Nb2VW2Mo4 (C2/m) / r²SCAN / bulk modulus B: 250 GPa
monoclinic Ba7Pt5 (C2/m) / r²SCAN / bulk modulus B: 32 GPa
FeNi2 (Immm) / r²SCAN / bulk modulus B: 203 GPa
monoclinic GaAlTe3 (Cc) / r2SCAN+rVV10 / bulk modulus B: 31 GPa
tetragonal Hf4RuCu (P4/mmm) / r²SCAN / bulk modulus B: 141 GPa
tetragonal NbPd9Al2 (P4/mmm) / r²SCAN / bulk modulus B: 190 GPa
tetragonal Pt7Al2Sn (I4/mmm) / r²SCAN / bulk modulus B: 199 GPa
trigonal CaGeSeO6 (P312) / r²SCAN / bulk modulus B: 128 GPa
hexagonal Zr6IrAs2 (P-62m) / r²SCAN / bulk modulus B: 135 GPa
monoclinic Ba5SrS6 (C2/m) / r2SCAN+rVV10 / bulk modulus B: 48 GPa
rhombohedral ScAlCr2O6 (R3) / r2SCAN+U / bulk modulus B: 226 GPa
Ca2Ga3 (Fdd2) / r²SCAN / bulk modulus B: 50 GPa
K2NiF4-type Ba2RuO4 / r²SCAN / bulk modulus B: 120 GPa
monoclinic Pd2Pt3Cu3 (C2/m) / r²SCAN / bulk modulus B: 204 GPa
La2PdPtO6 (C2/m) / r²SCAN / bulk modulus B: 156 GPa
triclinic C9H8BrNO2 (P-1) / r2SCAN+rVV10 / bulk modulus B: 15 GPa